Simulation summary

- clean W(110), reaction Ru(EtCp)(NC4H4) → Ru(EtCp)* + NC4H4* (Ru(EtCp)(NC4H4) = (ethylcyclopentadienyl)(pyrrolyl)ruthenium), 1.13 nm² cell, gas at 10 Pa: transition-state theory on optB88-vdW//r²SCAN+rVV10 (remark: r2SCAN+rVV10 missed its lab check on sticking probabilities; a higher saddle may lie on the way; crowded by its periodic images; the adsorbed molecule has a nearly broken bond; the product can fall back, so it assumes a further step that takes 1 s) log10 of the net turnover frequency in s⁻¹ at 150 °C, neglecting competing reactions -3.9, log10 of the net turnover frequency in s⁻¹ at 250 °C, neglecting competing reactions -3.2, log10 of the net turnover frequency in s⁻¹ at 350 °C, neglecting competing reactions -2.7, log10 of the net turnover frequency in s⁻¹ at 450 °C, neglecting competing reactions -2.3
- non-crystalline SiO$_{2}$ with 4.1 surface OH groups per square nanometer, reaction O-H* + Ru(dmbd)(CO)3 → O-Ru(CO)3(dmbd·H)* (Ru(dmbd)(CO)3 = tricarbonyl(2,3-dimethylbutadiene)ruthenium) at a full inhibitor layer of butylphosphonic acid (bound by BuPO3H2 + OH* → PC4H10O3* + H2O; 3.4 per nm²), less one molecule per cell,, 1.45 nm² cell, gas at 10 Pa: transition-state theory on ωB97M-V//r²SCAN+rVV10 (remark: not checked against measurements; an unconfirmed saddle; one patch of a glass that a learned potential made; the product can fall back, so it assumes a further step that takes 1 s; the slab has a lower form; with estimated vibrations) log10 of the net turnover frequency in s⁻¹ at 150 °C, neglecting competing reactions -16.6, log10 of the net turnover frequency in s⁻¹ at 250 °C, neglecting competing reactions -16.1, log10 of the net turnover frequency in s⁻¹ at 350 °C, neglecting competing reactions -15.7
- clean Cu(111), reaction HfCpCl3 → Hf(C5H5)Cl2* + Cl* (HfCpCl3 = trichloro(cyclopentadienyl)hafnium) at a full inhibitor layer of butanethiol (bound by BuSH → C4H9S* + ½ H2; 6.1 per nm²), less one molecule per cell,, 1.48 nm² cell, gas at 10 Pa: transition-state theory on r²SCAN+rVV10 (remark: not checked against measurements; a product has no bond to the surface, and might desorb; the product can fall back, so it assumes a further step that takes 1 s; with estimated vibrations) log10 of the net turnover frequency in s⁻¹ at 150 °C, neglecting competing reactions -24.7, log10 of the net turnover frequency in s⁻¹ at 250 °C, neglecting competing reactions -22.0, log10 of the net turnover frequency in s⁻¹ at 350 °C, neglecting competing reactions -20.7
- bare TiN(100), reaction IMe → C5H7N2* + H* (by C-H scission, on the surface's metal atoms; IMe = 1,3-dimethylimidazol-2-ylidene), 1.16 nm² cell, gas at 10 Pa: transition-state theory on r²SCAN+rVV10 (remark: this method missed its lab check on sticking probabilities; assumes that the H is carried off) log10 of the net turnover frequency in s⁻¹ at 150 °C, neglecting competing reactions -3.4, log10 of the net turnover frequency in s⁻¹ at 250 °C, neglecting competing reactions -0.4, log10 of the net turnover frequency in s⁻¹ at 350 °C, neglecting competing reactions 0.2, log10 of the net turnover frequency in s⁻¹ at 450 °C, neglecting competing reactions 0.1